PBEsol gives Si3Ge2Sn [P3m1, No. 156] ((10-10)-plane biaxial strain: +2.4%) an average DOS within approximately ±0.2 eV of the Fermi level of 0.113 states/eV per atom, a ΔE vs. the undeformed cell of 10.90 meV atom⁻¹ and a direction-averaged in-plane stress σip (positive for tension) of 3.194 GPa.